Simulation summary

monoclinic YLuNb₂O₈ (P2), neutral oxygen monovacancy (V_O) (site 4 of 4), 24-atom simulation cell, with respect to the elemental phases / SevenNet-l3i5+D3(BJ) (machine-learned potential) / formation energy 6.11 eV
beta-As₂Te₃ / HSE06+D3(BJ) / computed widest gap near the Fermi level 0.279 eV / computed gap between filled and empty levels 0.279 eV; vs measured: As2Te3 (monoclinic, C2/m): band gap = 1.0 eV (0 K)